an isolated pair of neutral Mg and Zn atoms, lowest electronic state found, relative to the separate atoms; scalar-relativistic PBE0 (remark: not checked against measurements); pair interaction energy at an interatomic distance of 0.5 Å: 716.0 eV; pair interaction energy at an interatomic distance of 0.6 Å: 415.7 eV; pair interaction energy at an interatomic distance of 0.7 Å: 254.4 eV; pair interaction energy at an interatomic distance of 0.8 Å: 153.7 eV; pair interaction energy at an interatomic distance of 0.9 Å: 93.43 eV; pair interaction energy at an interatomic distance of 1 Å: 58.75 eV